Computed values

Calculations on an O atom (bonded to 2 In, 1 Ga and 1 Zn; 2.90 Å from the defect) at an O vacancy holding two H (charge 0; as two H on metals; the missing O was bonded to 2 Ga and 2 Zn; nearest metals Ga at 1.8 Å, Zn at 2.1 Å, Ga at 2.7 Å, Zn at 2.7 Å and Zn at 3.6 Å) in amorphous InGaZnO4 of low density (5.24 g/cm³) with HSE06 on r²SCAN geometries (remark: such values missed their lab check; a learned potential made the glass; includes a lasting rearrangement of the glass) yield a ¹⁷O quadrupole coupling C_Q (eQV_zz/h) of -2.51 MHz.